{"compound": "Mg2Zn2(NH2)3F5", "space_group": "P1", "method": "HSE06 hybrid DFT", "calculated E_g^dir [eV]": 5.32, "crystallographic density D_x [g/cm^3]": 2.17}
{"compound": "Mg3Li15N7", "space_group": "P3m1", "method": "HSE06 hybrid DFT", "calculated E_g^dir [eV]": 3.40}
{"compound": "AlBiO3", "space_group": "Pmc2_1", "method": "HSE06 hybrid DFT", "calculated E_g^dir [eV]": 3.61}
{"compound": "ZnGe2P2", "space_group": "I4_1/amd", "method": "HSE06 hybrid DFT", "calculated E_g^dir [eV]": 0.17}
{"compound": "Ga2PbO4", "space_group": "Ama2", "method": "HSE06 hybrid DFT", "calculated E_g^dir [eV]": 4.80, "calculated E_g^SOC [eV]": 4.54}
{"compound": "RhBO3", "space_group": "P2_1/m", "method": "HSE06 hybrid DFT", "calculated E_g^dir [eV]": 2.90}
{"compound": "LiCa4B3N6", "space_group": "Im-3m", "method": "HSE06 hybrid DFT", "calculated E_g^dir [eV]": 4.19}
{"compound": "MoMnN2", "space_group": "Pbcm", "method": "HSE06 hybrid DFT", "calculated E_g^dir [eV]": 1.65}
{"compound": "ZnSiP2", "space_group": "Pna2_1", "method": "HSE06 hybrid DFT", "calculated E_g^dir [eV]": 2.21, "measured": "ZnSiP2 (I-42d): smallest direct gap = 2.96 eV (298 K)"}
{"compound": "InAsS3", "space_group": "Cmc21", "method": "HSE06 hybrid DFT", "calculated E_g^dir [eV]": 2.08, "calculated E_g^SOC [eV]": 1.47}
{"compound": "La2O2(CN2)", "space_group": "Cmce", "method": "HSE06 hybrid DFT", "calculated E_g^dir [eV]": 4.94, "calculated E_g^SOC [eV]": 4.84}
{"compound": "Sr10(O2)(PO4)6", "space_group": "P-3", "method": "HSE06 hybrid DFT", "calculated E_g^dir [eV]": 4.64, "calculated E_g^SOC [eV]": 4.62}